Calculated properties

- trigonal Pd₃P₂Se₆S₂ [P3̄m1, No. 164]: r²SCAN+rVV10 shifted to the HSE06 gap refractive index n (λ → ∞) 2.74, optical dielectric constant 7.51, index of refraction n for 589 nm light 3.13, long-wavelength refractive-index anisotropy 0.153, birefringence (λ = 589 nm) 0.130, energy at which direct absorption first reaches 1 per micrometre 2.35 eV
- tetragonal intermetallic SrIrAl [P4/nmm, No. 129]: DFT (r2SCAN) interband ε2 at 0.5 eV 48, interband ε2 at 0.75 eV 32, interband ε2 at 1 eV 32, interband ε2 at 1.25 eV 34, interband ε2 at 1.5 eV 20, interband ε2 at 2 eV 17
- tetragonal BaAg₂Si₂ (barium silver silicide) [P4/nmm, No. 129]: DFT (r2SCAN) interband ε2 at 3 eV 9.2, interband ε2 at 5 eV 6.9
- chalcopyrite MgSnAs₂: r²SCAN+rVV10 CBM effective mass 0.10 m₀
- monoclinic InTi₅Te₈ (indium titanium telluride) [C2/m, No. 12]: r²SCAN+rVV10 5s orbital population per In atom (occupied states) 1.9, indium 5s band centre (filled states only, Fermi level at zero) -4.43 eV, 5p orbital population per In atom (occupied states) 1.0, 3d orbital population per Ti atom (occupied states) 2.9, titanium 3d band centre (filled states only, Fermi level at zero) -2.12 eV, 5s orbital population per Te atom (occupied states) 1.8
- orthorhombic ordered Cs₀.₇₅Rb₀.₂₅Au [Pmmm, No. 47]: DFT (r2SCAN) band gap Eg neglecting spin-orbit coupling (r2SCAN) 0.99 eV
- monoclinic Sc₄AsTe₂Se [P2/m, No. 10]: DFT (r2SCAN) reflection dip wavelength λ_dip 470 nm, reflectance at the dip 26 %
- monoclinic Na₂TiS₃ (sodium titanium sulfide) [C2/m, No. 12]: DFT (r2SCAN) electric field gradient Vzz at Ti -0.42 ×10²¹ V/m², Ti quadrupolar asymmetry parameter ηQ 0.22, absolute value of the nuclear quadrupole coupling constant of titanium 2.52 MHz, highest-frequency Ti NQR line 0.537 MHz
- tetragonal SrLaCoO₄ (strontium lanthanum cobalt oxide) [I4mm, No. 107]: r²SCAN+U ratio of bulk modulus to shear modulus 1.74, longitudinal wave speed cL 6.62 km s⁻¹, S-wave velocity VS 3.77 km s⁻¹, average sound velocity 4.19 km s⁻¹, Debye temperature (ΘD) 535 K, minimum phonon thermal conductivity 1.4 W/m·K
- orthorhombic intermetallic ScZr₂In₃ [Cmmm, No. 65]: DFT (r2SCAN) incompressibility 89 GPa
- tetragonal intermetallic Rh₄PtGa₅ [P4/mmm, No. 123]: DFT (r2SCAN) ρ × λ (worst axis) 16.0 ×10⁻¹⁶ Ω m²
- triclinic RuV₃S₆ (ruthenium vanadium sulfide) [P1̄, No. 2]: DFT (r2SCAN) electronic density of states at the Fermi level N(EF) 0.30 per eV per atom